DFT results

copper(II) fluoride in Pbca, No. 61, uniaxial [100] strain of +1%, laterally clamped
functional: rVV10
magnetization M: 0.00 μ_B/atom

LiNb2VO8 in Pmmn, No. 59
functional: r2SCAN
magnetization M: 0.00 μ_B/atom